Formula & Symmetry & System & Method & Remark & E$_{surf}$ [J m-2] & experimental value \\
\hline
monoclinic VTiGeSi$_3$(100) surface & C2, no. 5 & 6.3 Å film & PBE & - & 1.77 & - \\
vanadium aluminum carbide MAX phase(11-20) surface & P6$_3$/mmc, no. 194 & 7.2 Å film & PBE & doubtful: it includes the strain energy of another functional's geometry & 3.00 & - \\
tetragonal TlCuSe$_2$(110) surface & I-42d, no. 122 & 4.1 Å film & revPBE & doubtful: it includes the strain energy of another functional's geometry & 0.11 & - \\
cubic AlZnPd(110) surface & F-43m, no. 216 & 6.2 Å film & PBE & doubtful: it includes the strain energy of another functional's geometry & 1.00 & - \\
ZnGeN2 & R3m & (11-20) surface, 6.4 Å film & PET-OMat-S+D3(BJ) (machine-learned potential) & - & 1.52 & - \\
wurtzite magnesium oxide(10-10) surface & P6$_3$mc, no. 186 & 11.5 Å film & LDA & doubtful: it includes the strain energy of another functional's geometry & 1.55 & MgO (Fm-3m): mean surface energy 1 J/m² (298 K, in vacuum or inert gas) \\
hexagonal ordered Hf$_{0.5}$Zr$_{0.5}$(11-20) surface & P-6m2, no. 187 & 4.8 Å film & PET-OMat-S (machine-learned potential) & - & 1.64 & - \\
hexagonal ordered Ta$_{0.5}$Nb$_{0.5}$N(11-20) surface & P-6m2, no. 187 & 4.4 Å film & LDA & doubtful: it includes the strain energy of another functional's geometry & 3.66 & - \\
hexagonal Pb$_2$W(0001) surface & P6$_2$22, no. 180 & 7.6 Å film & PBE & - & 0.58 & - \\
B1 potassium hydride(110) surface & - & 7.9 Å film & LAK & doubtful: it includes the strain energy of another functional's geometry & 0.38 & - \\
rhombohedral ordered Zr$_{0.5}$Ti$_{0.5}$N(10-10) surface & R-3m, no. 166 & 5.4 Å film & PBE & - & 2.49 & - \\
hexagonal manganese antimonide (MnSb) & P6$_3$/mmc, no. 194 & (11-20) face, 8.0 Å film & PBE & doubtful: it includes the strain energy of another functional's geometry & 0.86 & - \\
orthorhombic Zn$_2$MgO$_3$(100) surface & Cmc2$_1$, no. 36 & 9.7 Å film & SevenNet-0+D3(BJ) (machine-learned potential) & - & 1.24 & - \\
orthorhombic Cu$_2$Co$_3$(001) surface & Immm, no. 71 & 12.1 Å film & SevenNet-l3i5 (machine-learned potential) & - & 2.97 & - \\
rock-salt niobium monocarbide(001) surface & Fm-3m, no. 225 & 11.1 Å film & optB88-vdW & doubtful: it includes the strain energy of another functional's geometry & 1.73 & NbC (Fm-3m): mean surface energy 2.35 J/m² \\
orthorhombic ordered In$_{0.5}$Ga$_{0.5}$S(100) surface & Pmn2$_1$, no. 31 & 7.5 Å film & WC & doubtful: it includes the strain energy of another functional's geometry & 0.60 & - \\
orthorhombic CoFe$_2$(100) surface & Fmmm, no. 69 & 5.6 Å film & PBEsol & - & 2.92 & - \\
cubic sodium bismuthide(110) surface & - & 10.7 Å film & PET-MAD-S 1.6 (machine-learned potential) & - & 0.35 & - \\
tetragonal RuCuBaAs$_2$(100) surface & I-4m2, no. 119 & 6.2 Å film & MACE-MPA-0 (machine-learned potential) & - & 0.73 & - \\
hexagonal PbCuLi(11-20) surface & P6$_3$/mmc, no. 194 & 4.7 Å film & r2SCAN & doubtful: it includes the strain energy of another functional's geometry & 0.70 & - \\
trigonal Si$_2$CGe(11-20) surface & P3m1, no. 156 & 3.4 Å film & PBE & doubtful: it includes the strain energy of another functional's geometry & 0.31 & - \\
hcp aluminum(10-10) surface & P6$_3$/mmc, no. 194 & 7.4 Å film & PBE & - & 0.81 & Al (Fm-3m): mean surface energy 0.98 J/m² (crystal-vapor) \\
orthorhombic Sr$_3$As$_4$(010) surface & Fdd2, no. 43 & 13.3 Å film & rev-vdW-DF2 & doubtful: it includes the strain energy of another functional's geometry & 0.65 & - \\
L10 FePd & P4/mmm & (110) surface, 5.7 Å film & PBE & - & 1.77 & - \\
C40 NbSi2 & P6222 & (0001) surface, 4.4 Å film & PW91 & doubtful: it includes the strain energy of another functional's geometry & 2.05 & - \\
rutile germania(001) surface & - & 7.2 Å film & SevenNet-l3i5 (machine-learned potential) & - & 1.93 & - \\
CaBe2Ge2-type Ni$_2$LaAs$_2$(100) surface & - & 6.4 Å film & PET-OMat-S (machine-learned potential) & - & 0.90 & - \\
tetragonal VTiO$_4$(100) surface & I-4m2, no. 119 & 3.8 Å film & LDA & doubtful: it includes the strain energy of another functional's geometry & 0.74 & - \\
tetragonal ordered CdS$_{0.5}$Se$_{0.5}$(110) surface & P4/mmm, no. 123 & 5.5 Å film & MACE-MPA-0 (machine-learned potential) & - & 0.21 & - \\
δ-WN & P-6m2 & (11-20) surface, 8.5 Å film & r2SCAN & - & 1.85 & - \\
monoclinic dicopper tin trisulfide(010) surface & - & 5.7 Å film & MACE-MPA-0 (machine-learned potential) & - & 0.40 & - \\
cubic nickel disilicide (NiSi$_2$) & Fm-3m, no. 225 & (110) face, 9.6 Å film & revPBE & doubtful: it includes the strain energy of another functional's geometry & 1.08 & - \\